Simulation summary

At the PBEsol level, Cl at the Σ13 (431)[-111] symmetric tilt grain boundary in bcc Mo (0.99 solute atoms per nm²) (remark: the same calculation in r2SCAN missed its lab check) shows a segregation energy from its most stable site in bulk Mo (negative if bound) (most stable site) of -1.50 eV.
According to r²SCAN+rVV10, OH-terminated α-cristobalite SiO2(101) (4.9 single Si-OH per nm²) after uptake of 2.5 HF per nm² (A = 1.63 nm² per surface cell) has a mean Bader charge before the modification (surface O bonded to 1 H of the added atoms) of -1.45 e and a mean Bader charge after the modification (surface O bonded to 1 H of the added atoms) of -1.20 e.